Calculated properties

TaSi2 (C2/m), -3% uniaxial strain along [001] by r2SCAN meta-GGA => longest Si–neighbour distance in the first coordination sphere 2.815 Å, ⟨ε$_⊥$⟩ 0.493 %
orthorhombic Mn$_5$Co$_6$Si (Immm, #71), biaxially strained by +1.5% in the (001) plane by GGA-PBEsol => longest Si–neighbour distance in the first coordination sphere 2.449 Å, out-of-plane strain ε$_⊥$ for the (001) orientation -1.015 %
orthorhombic Pt$_6$GeSi$_2$ (Fmmm, #69), biaxially strained by +0.8% in the (001) plane by r2SCAN meta-GGA => longest Si–neighbour distance in the first coordination sphere 2.496 Å, out-of-plane strain ε$_⊥$ for the (001) orientation -0.484 %
NbW2Ge2Si4 (Fmm2) by r2SCAN meta-GGA => longest Si–neighbour distance in the first coordination sphere 2.713 Å
orthorhombic HfZr$_3$Mo$_2$Si$_4$ (Amm2, #38), biaxially strained by -1% in the (001) plane by r2SCAN meta-GGA => longest Si–neighbour distance in the first coordination sphere 2.781 Å, out-of-plane strain ε$_⊥$ for the (001) orientation 0.648 %
orthorhombic ordered Ge$_{0.5}$Si$_{0.5}$O$_2$ (Fdd2, #43), uniaxially strained by +1.5% along [001] by r2SCAN meta-GGA => longest Si–neighbour distance in the first coordination sphere 1.627 Å, ⟨ε$_⊥$⟩ -0.632 %
CoPdNi2Si4 (Pm), -1.5% biaxial strain in the (001) plane by r2SCAN meta-GGA => longest Si–neighbour distance in the first coordination sphere 2.712 Å, out-of-plane strain ε$_⊥$ for the (001) orientation 1.391 %
monoclinic SnGe$_4$Si$_7$ (Cm, #8), biaxially strained by -3% in the (010) plane by GGA-PBEsol => longest Si–neighbour distance in the first coordination sphere 2.508 Å, out-of-plane strain ε$_⊥$ for the (010) orientation 1.894 %
TiIrSi (Pnma) by r2SCAN meta-GGA => longest Si–neighbour distance in the first coordination sphere 2.714 Å
orthorhombic inverse perovskite Ca$_3$SiO (Pnma, #62) by HSE06 hybrid DFT => longest Si–neighbour distance in the first coordination sphere 3.570 Å
orthorhombic Mg$_2$Si (magnesium silicide) (Pnma, #62), pressure: 12 GPa by r2SCAN meta-GGA => longest Si–neighbour distance in the first coordination sphere 2.899 Å, dilatation ΔV/V -13.80 %
monoclinic Ag$_2$HgSiS$_3$Te (Cm, #8), biaxially strained by +2% in the (010) plane by HSE06 hybrid DFT => longest Si–neighbour distance in the first coordination sphere 2.139 Å, out-of-plane strain ε$_⊥$ for the (010) orientation -1.938 %
monoclinic FeSi (iron monosilicide) (P2$_1$/c, #14), uniaxially strained by -0.8% along [100] by r2SCAN meta-GGA => longest Si–neighbour distance in the first coordination sphere 2.788 Å, ⟨ε$_⊥$⟩ 0.223 %
orthorhombic Rb$_2$SiSb$_2$ (Ibam, #72), biaxially strained by -0.5% in the (010) plane by HSE06 hybrid DFT => longest Si–neighbour distance in the first coordination sphere 2.600 Å, out-of-plane strain ε$_⊥$ for the (010) orientation 0.189 %
triclinic SnGe$_2$C$_3$Si$_2$ (P1, #1), biaxially strained by -1.2% in the (001) plane by HSE06 hybrid DFT => longest Si–neighbour distance in the first coordination sphere 1.961 Å, out-of-plane strain ε$_⊥$ for the (001) orientation 0.916 %